Calculated properties

- Ca2Cu6P5 (space group No. 139): r²SCAN shear modulus 55.3 GPa, Young's modulus 141 GPa, Poisson ratio 0.28, density 5.26 g/cm³, hydrostatic bulk modulus 107 GPa, universal anisotropy index 0.64
- C3H3CsN2O3S (space group No. 14): r2SCAN+rVV10 shear modulus 8.8 GPa, Young's modulus 22.9 GPa, Poisson ratio 0.31, density 2.76 g/cm³, hydrostatic bulk modulus 19.0 GPa, universal anisotropy index 1.3